Simulation summary

Calculations on a Cl–Ca defect pair (Cl_O–Ca_Zr) in monoclinic ZrO₂ (charge -2, spin 1/2, on the O site with 3 Zr at a mean 2.09 Å, about C1 symmetry, nucleus: Zr with 7 O at 2.07 to 2.29 Å, 3.11 Å from the atom with the most spin) with r2SCAN on HSE06 geometries (remark: hardly checked against measurements for such a metal; much of the isotropic part may be the PAW potential's error; the isotropic part is numerically unsure by about 3 MHz; the orbital term is left out, and may be large; the isotropic part lacks core polarization; in a test radical the isotropic part was over 25% off the all-electron value) yield an isotropic hyperfine parameter a for zirconium-91 of 29.2 MHz.